Computed values

OH-covered SiO2 (101) surface (α-cristobalite model) with 4.9 (Si-O)3Si-OH groups per nm², etch step (*CH2)2(*O)SiF + HF(g) + H2O(g) → (*CH2)(*O)SiF2 + *CH3 + H2O(g) (HF breaking the Si-C back bond, with H2O as the proton's relay; CH2 in place of two of the site's O neighbours), 1.63 nm² supercell | rev-vdW-DF2//r²SCAN+rVV10 (remark: not checked against measurements) | co-adsorption energy of both molecules before reaction (negative if bound): -1.28 eV | energy of reaction between the separated reactants and the separated products: -0.81 eV | reaction energy to the adsorbed products, referenced to the separated reactants, excluding desorption: -1.32 eV | desorption energy of the gaseous reaction product: 0.51 eV